{"compound": "rutile GeO₂", "system": "Ga_Ge–Si_Ge, charge 0, spin 1/2, about Cs symmetry, nucleus: Ge with 6 O at 1.83 to 2.05 Å, 2.05 Å from the atom with the most spin", "method": "r²SCAN on HSE06 geometries", "⁷³Ge NQCC (eQV_zz/h) [MHz]": -19.1, "net unpaired spin inside the atomic Voronoi polyhedron [electrons]": -0.007}